Formula; Space group; Case; Functional; Remark; Result
low quartz (SiO2); -; hafnium–sulfur complex (Hf_Si–S_O), charge +3, spin 1/2, about C1 symmetry, nucleus: Hf with 6 O at 1.89 to 2.56 Å, part of the defect, 3.84 Å from the atom with the most spin; r²SCAN on HSE06 geometries; -; local spin population from Voronoi analysis 0.002 electrons
4H-SiC; P63mc, hexagonal; substitutional vanadium on the silicon site, 4H polytype, charge -1, spin 1, on the quasi-cubic site of Si, about C3v symmetry, nucleus: Si with 4 C at 1.85 to 1.91 Å, 3.05 Å from the atom with the most spin, mean of 3 alike; r²SCAN on HSE06 geometries; -; local spin population from Voronoi analysis 0.009 electrons
baddeleyite-type HfO2; -; aluminum–tungsten complex (Al_Hf–W_Hf), charge 0, spin 1/2, about C1 symmetry, nucleus: W with 7 O at 1.93 to 2.20 Å, part of the defect and with the most spin; r²SCAN on HSE06 geometries; -; local spin population from Voronoi analysis 0.727 electrons
cubic diamond (C); -; substitutional cobalt (Co_C), charge -1, spin 1, about C3v symmetry, nucleus: C with 3 C at 1.51 to 1.52 Å and 1 Co at 1.76 Å, 1.76 Å from the atom with the most spin; r²SCAN on HSE06 geometries; -; local spin population from Voronoi analysis -0.036 electrons
h-BN; -; beryllium–nitrogen complex (Be_B–N_B), at the measured lattice, charge 0, spin 1/2, about Cs symmetry, nucleus: N with 3 B at 1.43 to 1.44 Å, 2.89 Å from the atom with the most spin; r²SCAN on HSE06 geometries; -; local spin population from Voronoi analysis 0.032 electrons
diamond-cubic Ge; -; titanium interstitial (Ti_i), at the measured lattice, charge +1, spin 3/2, about Td symmetry, nucleus: Ti with 10 Ge at 2.57 to 2.88 Å, part of the defect and with the most spin; r²SCAN on HSE06 geometries; -; local spin population from Voronoi analysis 1.773 electrons
zircon-type HfSiO4; -; substitutional tin on the hafnium site (Sn_Hf), charge +1, spin 1/2, about C1 symmetry, nucleus: Sn with 7 O at 2.04 to 2.22 Å, part of the defect, 2.81 Å from the atom with the most spin; PBEsol on HSE06 geometries; -; local spin population from Voronoi analysis 0.000 electrons
bixbyite Y2O3; -; substitutional chlorine on the oxygen site (Cl_O), charge -1, spin 1, about C1 symmetry, nucleus: Y with 6 O at 2.23 to 2.38 Å, 3.47 Å from the atom with the most spin; DFT-HSE06; -; "local spin population from Voronoi analysis 0.116 electrons; atomic s spin population ρs (PAW sphere) 0.004 electrons; Np↑ − Np↓ in the atom's PAW sphere 0.018 electrons; d-orbital spin population in the atom's PAW sphere 0.053 electrons; f-electron spin density integrated over the atomic PAW sphere 0.004 electrons"
zincblende Si0.5Ge0.5; -; substitutional sulfur on the silicon site (S_Si), an ordered alloy, charge +1, spin 1/2, about Td symmetry, nucleus: Ge with 4 Si at 2.40 Å, 6.69 Å from the atom with the most spin, mean of 12 alike; PBEsol on HSE06 geometries; -; local spin population from Voronoi analysis 0.001 electrons
α-quartz GeO2; P3121; Y on Ge's site, charge +2, spin 3/2, about C1 symmetry, nucleus: Ge with 4 O at 1.74 to 1.79 Å, 1.79 Å from the atom with the most spin; DD-PBE0 on HSE06 geometries; "a lower, rearranged state exists; a state with opposed spins is lower; the ground state is unsure"; local spin population from Voronoi analysis -0.008 electrons
diamond cubic Si; Fd-3m, cubic; arsenic–sulfur complex (As_Si–S_Si), charge 0, spin 1/2, about Cs symmetry, nucleus: Si with 1 S at 2.28 Å and 3 Si at 2.33 to 2.36 Å, 3.95 Å from the atom with the most spin; PBEsol on HSE06 geometries; the cell is far too small for this state; local spin population from Voronoi analysis 0.063 electrons
alpha-Al2O3; -; yttrium–vacancy complex (Y_Al–V_O), charge +1, spin 1/2, about C1 symmetry, nucleus: Y with 9 O at 2.07 to 3.04 Å, part of the defect, 3.06 Å from the atom with the most spin; DFT-HSE06; -; "local spin population from Voronoi analysis 0.237 electrons; atomic s spin population ρs (PAW sphere) 0.028 electrons; Np↑ − Np↓ in the atom's PAW sphere 0.083 electrons; d-orbital spin population in the atom's PAW sphere 0.114 electrons; f-electron spin density integrated over the atomic PAW sphere 0.005 electrons"
zinc-blende GaP; F-43m; O on P's site next to S on P's site, charge +1, spin 1/2, about Cs symmetry, nucleus: P with 4 Ga at 2.36 Å, 5.98 Å from the atom with the most spin, mean of 2 alike; PBEsol on HSE06 geometries; this charge is never the stable one; local spin population from Voronoi analysis 0.018 electrons
β-Si3N4; P63/m; Se on N's site, charge -2, spin 1/2, on the N site with 3 Si at a mean 1.74 Å, about C1 symmetry, nucleus: Si with 4 N at 1.70 to 1.75 Å, 5.51 Å from the atom with the most spin; PBEsol on HSE06 geometries; this charge is never the stable one; local spin population from Voronoi analysis 0.005 electrons
anatase TiO2; I41/amd, tetragonal; substitutional manganese on the titanium site (Mn_Ti), charge -2, spin 5/2, about D2d symmetry, nucleus: Mn with 6 O at 2.05 to 2.19 Å, part of the defect and with the most spin; PBEsol on HSE06 geometries; -; local spin population from Voronoi analysis 4.252 electrons
hexagonal La2O3; P-3m1, trigonal; substitutional zirconium on the lanthanum site (Zr_La), charge 0, spin 1/2, about Cs symmetry, nucleus: La with 7 O at 2.37 to 2.78 Å, 3.53 Å from the atom with the most spin, mean of 2 alike; r²SCAN on HSE06 geometries; this charge is never the stable one; local spin population from Voronoi analysis 0.026 electrons
ordered Hf0.5Zr0.5O2; Pc, monoclinic; titanium–yttrium complex (Ti_Hf–Y_Zr), polar orthorhombic phase, Hf and Zr in alternate (001) planes, charge 0, spin 1/2, about C1 symmetry, nucleus: Hf with 7 O at 2.09 to 2.25 Å, 2.11 Å from the atom with the most spin; DFT-HSE06; a lower, rearranged state exists; "local spin population from Voronoi analysis -0.005 electrons; Np↑ − Np↓ in the atom's PAW sphere -0.001 electrons; d-orbital spin population in the atom's PAW sphere -0.005 electrons"
Si2N2O; Cmc21; Ni on Si's site, charge -2, spin 1, about C1 symmetry, nucleus: Si with 1 O at 1.65 Å and 3 N at 1.65 to 1.76 Å, 2.99 Å from the atom with the most spin; r²SCAN on HSE06 geometries; -; local spin population from Voronoi analysis 0.006 electrons
rutile SnO2; -; substitutional manganese on the tin site (Mn_Sn), charge +1, spin 2, about C2v symmetry, nucleus: Sn with 6 O at 2.05 to 2.11 Å, 3.7 Å from the atom with the most spin, mean of 4 alike; PBEsol on HSE06 geometries; -; local spin population from Voronoi analysis 0.001 electrons
wurtzite AlN; P63mc; O on N's site next to Y on Al's site, charge 0, spin 1/2, about C1 symmetry, nucleus: Y with 4 N at 2.14 to 2.92 Å and 1 O at 2.22 Å, part of the defect, 2.99 Å from the atom with the most spin; PBEsol on HSE06 geometries; this charge is never the stable one; local spin population from Voronoi analysis 0.188 electrons
InGaZnO4; P2/m, monoclinic; substitutional osmium on the gallium site (Os_Ga), Ga and Zn ordered in rows, charge 0, spin 3/2, about Cs symmetry, nucleus: Zn with 4 O at 1.96 to 2.01 Å, 3.54 Å from the atom with the most spin, mean of 2 alike; r²SCAN on HSE06 geometries; -; local spin population from Voronoi analysis 0.010 electrons
monoclinic ZrO2; -; yttrium–yttrium complex (Y_Zr–Y_Zr), charge -1, spin 1/2, about C1 symmetry, nucleus: Y with 7 O at 2.18 to 2.34 Å, part of the defect, 2.34 Å from the atom with the most spin; r²SCAN on HSE06 geometries; this charge is never the stable one; local spin population from Voronoi analysis -0.006 electrons
ZB GaAs; -; gallium–nitrogen complex (Ga_As–N_As), charge -1, spin 1/2, about C1 symmetry, nucleus: Ga with 1 Ga at 2.45 Å and 3 As at 2.47 to 2.50 Å, 2.45 Å from the atom with the most spin; PBEsol on HSE06 geometries; -; local spin population from Voronoi analysis 0.057 electrons
tetragonal SrTiO3; -; substitutional manganese on the titanium site (Mn_Ti), charge -1, spin 2, about C1 symmetry, nucleus: Ti with 6 O at 1.83 to 2.04 Å, 3.91 Å from the atom with the most spin; r²SCAN on HSE06 geometries; some of the distortion may be the host's own; local spin population from Voronoi analysis 0.030 electrons
zinc-blende InP; F-43m; B on In's site next to interstitial H, charge 0, spin 1/2, about C3v symmetry, nucleus: P with 4 In at 2.55 to 2.56 Å, 4.02 Å from the atom with the most spin, mean of 3 alike; DFT-HSE06; this charge is never the stable one; "local spin population from Voronoi analysis 0.024 electrons; atomic s spin population ρs (PAW sphere) 0.002 electrons; Np↑ − Np↓ in the atom's PAW sphere 0.012 electrons"
MgO; Fm-3m, cubic; substitutional platinum on the magnesium site (Pt_Mg), charge 0, spin 1, about Oh symmetry, nucleus: Pt with 6 O at 2.23 Å, part of the defect and with the most spin; r²SCAN on HSE06 geometries; -; local spin population from Voronoi analysis 1.313 electrons
wurtzite GaN; -; iron–fluorine complex (Fe_Ga–F_i), charge -1, spin 5/2, about Cs symmetry, nucleus: F with 1 Fe at 1.95 Å and 2 Ga at 1.99 Å, part of the defect, 1.95 Å from the atom with the most spin; PBEsol on HSE06 geometries; -; local spin population from Voronoi analysis 0.082 electrons